Crystal, Space group, System, Theory, Mean nearest-neighbour (NN) spacing [Å], Smallest first-neighbour distance of titanium [Å], Longest Ti–neighbour distance in the first coordination sphere [Å]
Ti3Mo5N8, Pmm2, "+3% uniaxial strain along [001], other dimensions held", DFT (r2SCAN), 2.161, 2.163, 2.240